DFT results

compound  space group  functional  spontaneous magnetization [T]
RbNiCoCl6  P312  r2SCAN+U+rVV10  0.10
triclinic RuInCu2O6  P-1  r2SCAN meta-GGA  0.10